Simulation summary

LiSbS [P21/m], Se substituting for S, 1 in 8 | MACE-MPA-0 (machine-learned potential) | substitution energy E_sub: 0.26 eV
ScAs3S6 [P21/m], P substituting for S (site 2 of 6), 1 in 24 | LDA (remark: doubtful: it includes the strain energy of another functional's geometry) | substitution energy E_sub: 1.93 eV
Al5As3Sb2 [Cm], Sn substituting for Sb (site 1 of 2), 1 in 6 | vdW-DF-C09 (remark: doubtful: it includes the strain energy of another functional's geometry) | substitution energy E_sub: 1.17 eV
Ba5La3S8 [R-3m], Se substituting for S (next to 4 Ba and 2 La), 1 in 16 | SevenNet-l3i5 (machine-learned potential) | substitution energy E_sub: 0.14 eV
TaSi2 [P3112, trigonal], titanium-on-tantalum substitution, 1 in every 9 substituted | PET-MAD-S 1.6 (machine-learned potential) | substitution energy E_sub: -0.31 eV
Cu4CaP2 [R-3m, rhombohedral], lead-on-copper substitution (6-fold site), 1 in every 16 substituted | r2SCAN | substitution energy E_sub: 2.78 eV
AuCoIr2La6 [R3, rhombohedral], rhodium-on-iridium substitution (next to 1 Au and 6 La), 1 in every 6 substituted | HSE06 | substitution energy E_sub: -0.05 eV
Hf3Se [Cmcm, orthorhombic], zirconium-on-hafnium substitution (15-fold site), 1 in every 18 substituted | TM (remark: doubtful: it includes the strain energy of another functional's geometry) | substitution energy E_sub: -0.24 eV
AlB2 [P6/mmm, hexagonal], cobalt-on-aluminum substitution, 1 in every 18 substituted | LDA (remark: doubtful: it includes the strain energy of another functional's geometry) | substitution energy E_sub: 0.23 eV
TaMgN2 [I41/amd, tetragonal], oxygen-on-nitrogen substitution, 1 in every 16 substituted | HSE06 | substitution energy E_sub: -2.20 eV
TiIr2RhAl4 [R-3m], Ga substituting for Al (8-fold site), 1 in 16 | HSE06 (remark: not the ground state; doubtful: it includes the strain energy of another functional's geometry) | substitution energy E_sub: 0.36 eV
TiCs2F6 [Fm-3m, cubic], antimony-on-titanium substitution, 1 in every 4 substituted | LDA (remark: doubtful: it includes the strain energy of another functional's geometry) | substitution energy E_sub: 7.82 eV